With DFT-r2SCAN, we obtain for Ta2V3Cu [P63/mmc] a reflectance (450 nm) of 54 %, a reflectance (550 nm) of 58 %, a reflectance (633 nm) of 56 % and a reflectance (650 nm) of 57 %.
With DFT-r2SCAN, we obtain for orthorhombic Ag3 La3 Zn8 [Immm] a reflectance (450 nm) of 61 %, a reflectance (550 nm) of 63 %, a reflectance (633 nm) of 64 % and a reflectance (650 nm) of 64 %.
With DFT-r2SCAN, we obtain for hexagonal C3 Hf4 Sn1 [P63/mmc] a reflectance (450 nm) of 46 %, a reflectance (550 nm) of 49 %, a reflectance (633 nm) of 52 % and a reflectance (650 nm) of 53 %.
With DFT-r2SCAN, we obtain for cubic Co3 Mn1 N1 [Pm-3m] a reflectance (450 nm) of 53 %, a reflectance (550 nm) of 48 %, a reflectance (633 nm) of 46 % and a reflectance (650 nm) of 47 %.
With DFT-r2SCAN, we obtain for tetragonal B4 C3 Cu4 Y3 [I4/mmm] a reflectance (450 nm) of 39 %, a reflectance (550 nm) of 42 %, a reflectance (633 nm) of 43 % and a reflectance (650 nm) of 45 %.
With DFT-r2SCAN, we obtain for tetragonal Ga2 Ge1 La1 Pt1 [I4mm] a reflectance (450 nm) of 52 %, a reflectance (550 nm) of 56 %, a reflectance (633 nm) of 56 % and a reflectance (650 nm) of 55 %.
With DFT-r2SCAN, we obtain for tetragonal Ag1 Zr5 [P4/mmm] a reflectance (450 nm) of 54 %, a reflectance (550 nm) of 59 %, a reflectance (633 nm) of 63 % and a reflectance (650 nm) of 64 %.
With DFT-r2SCAN, we obtain for orthorhombic Ir1 Rh1 Sc1 Zn1 [Pmmm] a reflectance (450 nm) of 51 %, a reflectance (550 nm) of 51 %, a reflectance (633 nm) of 49 % and a reflectance (650 nm) of 49 %.
Calculations on Zr2Ni3AuAl2 [P3m1] with DFT-r2SCAN yield a reflectance (450 nm) of 49 %, a reflectance (550 nm) of 48 %, a reflectance (633 nm) of 43 % and a reflectance (650 nm) of 42 %.
Calculations on tetragonal Mg4 Rh1 [I4/m] with DFT-r2SCAN yield a reflectance (450 nm) of 67 %, a reflectance (550 nm) of 57 %, a reflectance (633 nm) of 56 % and a reflectance (650 nm) of 56 %.
Calculations on monoclinic Ca8 Cu1 Mg2 [C2/m] with DFT-r2SCAN yield a reflectance (450 nm) of 52 %, a reflectance (550 nm) of 66 %, a reflectance (633 nm) of 72 % and a reflectance (650 nm) of 72 %.
Calculations on CaCuAuP [P4/nmm] with DFT-r2SCAN yield a reflectance (450 nm) of 35 %, a reflectance (550 nm) of 42 %, a reflectance (633 nm) of 42 % and a reflectance (650 nm) of 44 %.